HSE06 (partly with r²SCAN force constants) + T-matrix and Boltzmann transport predicts that a titanium-for-zinc substitution (TiZn) in wurtzite zinc oxide [P63mc, hexagonal] (+2 charge state, 1 × 10²⁰ defects per cm³, excluding scattering by free carriers, isotropic average) (remark: the same calculation in r2SCAN missed its lab check on dopants that give free carriers; the defect's scattering is probably a little low) has a lattice thermal conductivity reduction at room temperature of 24 % and an extra thermal resistivity at room temperature of 5.7 m K/kW.
DFT (PBEsol) gives an isolated Ru adatom at the B-type step of Ru(0001), triangular microfacet, with every third step-edge site occupied by Ti (remark: the adatom is metastable, as it's lower once it enters or rearranges the surface; functionals disagree on its spin; the added element's arrangement is assumed) a distance to the nearest Ru atom at the step's foot of 2.47 Å, a q_Bader at the step foot of -0.08 e and a magnitude of the Hirshfeld-partitioned spin moment at the step foot of 0.00 Bohr magnetons.
ωB97M-V/C-PCM//B3LYP-D4 predicts that the aqueous cleavage of the Si-O bond of Si(NHSiH3)(OSiH3)(OH)-OSiH3 (a cluster model of silicon oxynitride) by HF2⁻ (3 further explicit waters, etchant at 1 mol/L, associative path) (remark: this method missed its lab check) has a Gibbs energy change ΔG for forming the prereaction complex from the separated reactants at 25 °C of 17.0 kJ mol⁻¹, a G(TS1) − G(separated reactants) for Si–F formation at 25 °C of 49.7 kJ mol⁻¹, a Gibbs energy change from the separated reactants to the first intermediate (adduct) at 25 °C of 31.8 kJ mol⁻¹, a Gibbs energy ΔG of the 2nd intermediate (addition complex) relative to the infinitely separated reactants at 25 °C of 32.9 kJ mol⁻¹, a Gibbs free energy change from the isolated reactants to transition state 3 (silicon–oxygen bond scission) at 25 °C of 44.9 kJ mol⁻¹ and a Gibbs free energy change from the separated reactants to the product complex at 25 °C of 18.2 kJ mol⁻¹.
harmonic transition-state theory on r²SCAN+rVV10//rev-vdW-DF2 gives the reaction Ni(CH2CHCH2)(CH2CCH2)* → Ni(CH2CHCH2)* + CH2CCH2* on Si-terminated NiSi2(111) (remark: the same calculation in rev-vdW-DF2 missed its lab check on barriers) a lg(k_fwd/s⁻¹) at 200 °C of 5.9, a lg(k_fwd/s⁻¹) at 300 °C of 7.2, a lg(k_fwd/s⁻¹) at 400 °C of 8.1 and a lg(k_rev/s⁻¹) at 300 °C, site-normalised, unit coverages of 1.2.
r2SCAN meta-GGA gives a sodium-for-nickel substitution (NaNi) in cubic nickel monoaluminide [Pm-3m, cubic] a q_Bader(Na) of 0.70 e, a Na site moment, m(Na) of 0.0 Bohr magnetons, a relaxation volume of 9.9 Å³, a minimum Na-Al distance of 2.60 Å and a minimum Na-Ni distance of 2.87 Å.
one-shot HSE06 on r²SCAN+rVV10 orbitals and geometries gives a freestanding (101)-oriented tetragonal HfO2 (P42/nmc) thin film with a thickness of 3 cation layers (indexed with a = 3.6 Å, b = 3.6 Å, c = 5.2 Å, 4 × (O → 2 F) per 45 Å² surface cell on each side) (remark: this method missed its lab check; it may have no barrier to the lower form; only metastable; the k-mesh can miss a band edge) a bulk-referenced ionization potential (average of the two surfaces) of 11.27 eV.
HISS gives the molecular O2 interstitial defect in a-InGaZnO4 cooled at a rate of 3 K ps⁻¹ (vs. gas-phase O2, Fermi level set to the CB edge, site by a void, relaxed structure for q = 0: triplet O2, zero metal coordination on each O) (remark: a learned potential made the glass; not checked against measurements, and a related check on crystals missed; without dispersion; one site in one model) a ΔEf (charge 0) of 1.08 eV.
RPBE+D4 gives interstitial C at the coincidence interface of tetragonal MoSi2(110) with two sheets of graphene (one solute atom per 0.71 nm², matched at 4:13 surface cells, rotated by 13.9°, graphene strained by 2.1% and 1.8%) (remark: not checked against measurements; an idealized interface, with no sites tried inside the graphene) a ΔE_seg for the preferred segregation site, vs an interstitial site in bulk MoSi2 (<0 = bound) of -3.67 eV.
rev-vdW-DF2 predicts that SiH2Cl2 adsorbed on I-precovered (5.2 nm⁻²) Si-terminated NbSi2(10-12) (slab area 1.53 × 10⁻¹⁴ cm² per cell) (remark: this method missed its lab check on clean surfaces; the surface itself rearranges; an adsorbed state may be short-lived; it binds differently on the clean surface) has an E_ads − E_ads(clean surface), positive if weaker of 0.43 eV.
CCSD(T)//ωB97X-D3(BJ) predicts that the gas-phase dissociative ionization e⁻ + ZnMe(GeH3) → Zn(GeH3) + CH3⁺ + 2 e⁻ (remark: not checked against measurements) has a 0 K thermochemical threshold energy of 12.89 eV.
r²SCAN+rVV10 gives one Ne atom in amorphous SiO2 with one OH group per six Si atoms (Si36O75H6 model) (most stable site in a single supercell, center 3.01 Å from the nearest unperturbed host atom, shortest guest–host distance d(Ne–H) = 3.01 Å, static) (remark: the glass is a bond-switching model) a highest harmonic frequency from the guest-only partial Hessian of 70 cm⁻¹, a 2nd highest harmonic frequency from the guest-only partial Hessian of 40 cm⁻¹ and a 3rd largest harmonic wavenumber of the guest species with the host immobilized of 30 cm⁻¹.
HSE06 (partly with r²SCAN force constants) + T-matrix and Boltzmann transport predicts that an arsenic interstitial defect (As_i) in cubic boron phosphide (q = -1, no scattering by free electrons or holes) (remark: the same calculation in r2SCAN missed its lab check on dopants that give free carriers; from a small supercell, whose images affect the defect strongly) has a critical defect density nc for a 10% loss of lattice thermal conductivity (LTC) at room temperature of 9.2e+17 cm⁻³ and a critical defect density nc for a 50% loss of lattice thermal conductivity (LTC) at room temperature of 1.9e+19 cm⁻³.
transition-state theory on optB88-vdW//r²SCAN+rVV10 gives pyridine adsorbed on a-Al2O3 (7.2 OH/nm²) (1.11 nm² of surface per supercell) (remark: not checked against measurements; includes a surface proton's move; one patch of a glass that a learned potential made; the slab has a lower form) an Arrhenius Ea for molecular desorption at 250 °C of 1.34 eV, a common logarithm of k_des in s⁻¹ for the molecularly adsorbed species leaving intact at 150 °C of 1.1, a common logarithm of k_des in s⁻¹ for the molecularly adsorbed species leaving intact at 250 °C of 4.2, a common logarithm of k_des in s⁻¹ for the molecularly adsorbed species leaving intact at 350 °C of 6.3 and a common logarithm of k_des in s⁻¹ for the molecularly adsorbed species leaving intact at 450 °C of 7.7.
r2SCAN meta-GGA gives a Si dangling bond (backed by three O) with P in place of the Si near the interface of nitrided SiO2 on Si(001) (5.9 Å into the amorphous SiO2 from interface 1) (remark: one site in one model; shallow levels aren't counted) a most stable charge state over the full Si bandgap of 0.00 e.
HSE06 ΔSCF on r²SCAN+rVV10 geometries gives an O atom (in Cl3H2HfO3Zr; bonded to Hf and Zr) of the adsorbed product of the step Zr-O-H* + HfCl4 → Zr-O-HfCl3* + HCl (earlier: ZrCl4 binds at O-H and loses Cl as HCl, then H2O replaces the grafted group's Cl with OH, releasing HCl (three times)) on hydroxylated α-cristobalite SiO2(101) (single silanols, 4.9 OH/nm²) (coverage = 0.61/nm2) (remark: not checked against measurements; the product may have lower forms) an O 1s binding energy shift relative to O bonded to 2 H in gas-phase H2O of -3.48 eV.
transition-state theory on rev-vdW-DF2//r²SCAN+rVV10 predicts that H2 adsorbed on a full inhibitor layer of hexamethyldisilazane (bound by SiMe3(NHSiMe3) → Si2C6H18N* + ½ H2; 1.7 per nm²) on bare TiN(100) (1.78 nm² cell) (remark: r2SCAN+rVV10 missed its lab check on layers' densities and losses) has a common logarithm of k_des in s⁻¹ for the molecularly adsorbed species leaving intact at 150 °C of 11.6, a common logarithm of k_des in s⁻¹ for the molecularly adsorbed species leaving intact at 250 °C of 11.5, a common logarithm of k_des in s⁻¹ for the molecularly adsorbed species leaving intact at 350 °C of 11.5 and a common logarithm of k_des in s⁻¹ for the molecularly adsorbed species leaving intact at 450 °C of 11.4.
DFT (PBEsol) predicts that oxygen-deficient Al-doped rutile TiO2 (2 Ti-site Al and 1 O vacancy in 8 f.u.) (lowest-energy configuration found, (001) film under +2% biaxial strain, space group Cm, ideal rutile axes with a ≤ b) (remark: the same calculation in r2SCAN+rVV10 missed its lab check; the cell is polar, so this may be a frozen ferroelectric's response; r2SCAN+rVV10 missed a lab check of how strain shifts anatase's soft mode; undoped rutile TiO2 comes out much too soft) has a soft-mode wavenumber along a of 233 cm⁻¹, a soft-mode frequency along the b axis of 233 cm⁻¹, a frequency of the c-polarised soft phonon of 127 cm⁻¹, a fraction of the a-axis ionic permittivity due to the soft mode of 0.10, a fraction of the b-axis ionic permittivity due to the soft mode of 0.10 and a soft-mode fraction of the ionic dielectric constant along c of 0.63.
rev-vdW-DF2//r²SCAN+rVV10 predicts that the reaction GeH3Cl(g) → GeH3* + Cl* (dissociative adsorption) at two bonded surface atoms (bare Si and bare Si) on otherwise H-covered Si(110) (1.25 nm² cell) (remark: r2SCAN+rVV10 missed its lab check on barriers) has a forward reaction barrier from the adsorbed state of 0.08 eV, a TS energy vs. separated reactants of -0.42 eV, an Ea,rev of 2.16 eV and an energetic span δE, max(Ej − Ei) with state j after state i of 0.08 eV.
r2SCAN meta-GGA predicts that an In atom (bonded to 6 O; 3.63 Å from the defect) at interstitial H (charge +1; as a hydroxyl; nearest metals Ga at 2.4 Å, In at 2.4 Å, Ga at 2.6 Å, Ga at 2.6 Å and In at 2.8 Å) in amorphous In-Ga-O with In:Ga = 2:1 (remark: not checked against measurements; a learned potential made the glass; includes a lasting rearrangement of the glass; without the cell's charged background, about 0.2 eV higher per unit of positive charge; with the core hole its sign may differ) has an In 1s binding energy shift in the initial-state approximation, relative to the In mean in the pristine film of 0.50 eV and an initial-state ΔBE(In 1s) vs. the same atom without the defect of 0.01 eV.
r2SCAN meta-GGA predicts that H at an interstitial site in amorphous In-Ga-Zn oxide (In:Ga:Zn = 1:4:1 at. ratio) (independent structural model 8 with 174 atoms) (remark: a learned potential made the glass; not checked against measurements; the RPA puts such levels lower in energy) has a thermodynamic transition level (+1/-1) below EC (most favorable site per charge state, only hydride configurations at q = -1) of -0.71 eV and a (+1/-1) charge transition level below the conduction band minimum, between the most stable site of each charge state of -0.53 eV.
rev-vdW-DF2//r²SCAN+rVV10 predicts that the reaction C6H11* + H2 → C6H12 + H* at a full inhibitor layer of 3-hexyne (bound by hexyne + H* → C6H11*; 2.7 per nm²) on a-TiO2 (4.1 OH/nm²) (1.46 nm² of surface per supercell) (remark: r2SCAN+rVV10 missed its lab check on layers' densities and losses; one patch of a glass that a learned potential made) has a transition-state energy relative to the adsorbed state of 3.06 eV, an apparent activation energy relative to the separated reactants of 2.98 eV, a reaction energy to the adsorbed products, relative to the separated reactants of -0.66 eV, a reaction energy from the separated reactants to the separated products of -0.15 eV and an energy cost of desorbing the volatile by-product of 0.52 eV.
r²SCAN+rVV10 with HSE06 band edges gives P on Zn's site in ZnTe [F-43m] (in the growth that favours it most, with chemical potentials relative to the elements of 0 eV for P and -1.07 eV for Zn) (remark: not checked against measurements) a formation energy E_f of the defect with charge +1 for a Fermi level at the top of the valence band of 1.18 eV, a formation energy E_f of the defect with charge 0 for a Fermi level at the top of the valence band of 2.28 eV, a formation energy E_f of the defect with charge -1 for a Fermi level at the top of the valence band of 3.94 eV, a formation energy E_f of the defect with charge -2 for a Fermi level at the top of the valence band of 5.64 eV, a formation energy E_f of the defect with charge -3 for a Fermi level at the top of the valence band of 7.67 eV and a defect formation energy at mid-gap of 2.28 eV.
ωB97M-V//ωB97X-D3(BJ) gives the gas-phase dissociation ZrCl3(OAc)⁺ → ZrCl3 + OAc⁺ (rearranged) (remark: not checked against measurements) a reaction energy for dissociation at 0 K of 2.65 eV.
r²SCAN+rVV10 predicts that t-phase Hf0.5Zr0.5O2 (P42/nmc) with 6.25% Y (cation-site basis) and 1.56% compensating O vacancies (O-site basis) (film constrained in plane to the (001) net of the polar phase, biaxially strained by +3%, own lowest-energy orientation, alloy modeled by one Hf15Zr15Y2O63 SQS) (remark: the tetragonal cell is distorted, and is tetragonal only on average) has a volumetric mass density of 7.617 g/cm³ and an effective infrared-active mode frequency of 256 cm⁻¹.